First-principles data

tin carbide (Sn₁₃C) in Imm2, #44 was studied in GGA-PBEsol, where its volume equals 31.5 Å³ per atom. strontium indium oxide (Sr₇In₃O₂) in Cmmm, #65 was studied in MACE-MPA-0 (machine-learned potential), where its volume equals 29.0 Å³ per atom. Within HSE06, ordered Ta₀.₅Nb₀.₅Pd₂ in Cmmm, #65 is found to have a volume of 15.7 Å³ per atom. Within OFR2, Al₂In₃BP₆ in P3m1, #156 (at 6 GPa) is found to have a volume of 20.1 Å³ per atom. Within HSE06, ordered PbMgS₀.₅Se₁.₅ in P4mm, #99 is found to have a volume of 24.7 Å³ per atom. Within PET-OMat-S (machine-learned potential), intermetallic RePd₆Au₂ in C2/m, #12 (+0.5% biaxial strain in the (010) plane) is found to have a volume of 15.7 Å³ per atom. intermetallic Pd₅Cu₃ in I4mm, #107 was studied in r²SCAN, where its volume equals 13.7 Å³ per atom. Within SCAN+rVV10, BaGa2GeO6 in R-3 is found to have a volume of 13.8 Å³ per atom.